orthorhombic perovskite ScAlO3, (100) surface plane, 5.2 Å film
functional: HISS
remark: doubtful: it includes the strain energy of another functional's geometry
surface energy: 1.77 J/m²

NbSe2Cl2 (P-1, No. 2), Mo(Nb) center, 1 in 6
functional: r²SCAN+D3(BJ)
net spin moment of the cell: 1 μB
largest spin moment on one atom: 0.919 μB